Computed values

MnTl$_{2}$NaCl$_{6}$ [I4/m], Sr$_\text{Na}$ defect, substituted fraction x = 1/5 by r2SCAN meta-GGA → net μ$_{spin}$ per cell 21 μ_B, largest atomic spin magnetic moment 3.944 μ_B
Ti$_{3}$GeO$_{8}$ [P-4m2] by HSE06 hybrid DFT → calculated largest spacing between adjacent energy levels near the Fermi level 3.593 eV, calculated HOMO-LUMO gap 3.593 eV
SnGa$_{8}$Fr$_{6}$ [Cm], middle impurity pair by r2SCAN meta-GGA → length of lattice vector a 9.279 Å, length of lattice vector b 16.78 Å, lattice constant c 14.33 Å, shortest Sn–Sn distance 3.942 Å
rock-salt indium(III) arsenide, N$_\text{As}$ defect, substituted fraction x = 1/16 by DFT (PBEsol) (remark: doubtful) → substitution energy E$_{sub}$ 1.33 eV
(110)-oriented RuY$_{2}$Ca surface [P4/mmm], t$_{film}$ = 4.8 Å by DFT (PBEsol) → vacuum work function 3.16 eV
ordered PtSe$_{1.8}$Te$_{0.2}$ [P3m1], V$_\text{Se}$[0] defect (site 7 of 9), 45-atom simulation cell by HSE06+D3(BJ) → electronic DOS in a window of about ±0.4 eV centered on the Fermi energy 0.190 states/eV per atom
BiInAu$_{4}$Sb$_{2}$ [I4/mmm] by r2SCAN meta-GGA → length of lattice vector a 5.747 Å, lattice constant c 11.46 Å
RhFeS$_{4}$ [P2$_{1}$/c], S$_\text{Rh}$[0] defect, 24-atom simulation cell by PBEsol+DMFT → largest lasting magnetic moment of any d shell in the paramagnetic regime 0.344 μ_B, highest instantaneous on-site magnetic moment of the d electrons 1.606 μ_B
In$_{2}$TaTi$_{3}$ [P4/mmm], Nb$_\text{Ta}$ defect, substituted fraction x = 1/4 by r2SCAN meta-GGA → electronic DOS in a window of about ±0.4 eV centered on the Fermi energy 0.803 states/eV per atom
Pb$_{2}$CdBa$_{3}$Sr$_{2}$Te$_{8}$ [C2/m] by r2SCAN+rVV10 → calculated electronic band gap 0.65 eV
TiCsSeS$_{2}$ [P-1] by r2SCAN+D3(BJ)-ATM+SOC (remark: doubtful) → electron effective mass 1.29 mₑ
A15 V3Sn [Pm-3n], Ag substituting for V, 1 in 24 by DFT (PBEsol) → substitution energy E$_{sub}$ 0.64 eV